Simulation summary

Formula; Symmetry; System; Theory; Remark; Result; experiment
trigonal RbAlSe2O8; P-3m1, no. 164; at 12 GPa; PBEsol; doubtful; hole mass (harmonic mean over directions) 2.334 m_e; -
rhombohedral RuZrTaN2; R3m, no. 160; -; PBEsol; -; volume 12.1 Å³/atom; -
orthorhombic Sc8Mn3SnN2; Amm2, no. 38; -; HSE06; -; net moment 0.62 μB/atom; -
PtCo3; Pm-3m; -2.4% biaxial strain in the (110) plane; LDA; -; "orbital moment of the most magnetic element 0.073 μB; energy relative to the unstrained cell 21.57 meV/atom; mean in-plane stress, positive in tension -13.21 GPa"; -
monoclinic CsRbIn2Br4; C2, no. 5; C2 order with 67% unlike pairs; PBEsol; -; volume 39.0 Å³/atom; -
AuAg2Te2; C2/m; -; PBEsol; -; volume 23.3 Å³/atom; -
rhombohedral CaSiCl6; R-3, no. 148; -; HSE06; -; mean electron mass 1.65 m_e; -
orthorhombic Sr3C; Cmme, no. 67; at 0.5 GPa; HSE06; -; calculated band gap 0.00 eV; -
hexagonal W2TiS6; P-6m2, no. 187; -; rVV10; -; calculated band gap 0.00 eV; -
tetragonal Rb4HfSe4; I-42m, no. 121; +2.25% biaxial strain in the (001) plane, other dimensions held; RS-DDH; -; calculated smallest direct gap 4.338 eV; -
PbZn4Te5; I4/mmm; -; LDA; -; density of states within about 0.2 eV of the Fermi level 0.432 states/eV per atom; -
bismuthinite (bismuth trisulfide); Pnma, no. 62; -; M06; -; calculated smallest direct gap 2.857 eV; Bi2S3 (Pnma): smallest direct gap 1.7 eV (electrodeposited film)
tetragonal BaPbCu2Se2F2; P4mm, no. 99; -; HSE06+BSE; -; median energy of the optical transitions 5.057 eV; -
monoclinic LiCe2RuO6; C2/m, no. 12; -; TASK; -; net moment 0.10 μB/atom; -
rhombohedral PtAuSn6; R-3, no. 148; -; PET-OMAD-S (machine-learned potential); -; volume 24.6 Å³/atom; -
monoclinic CaAl2SiO6; Cc, no. 9; -; r2SCAN; -; volume 10.5 Å³/atom; -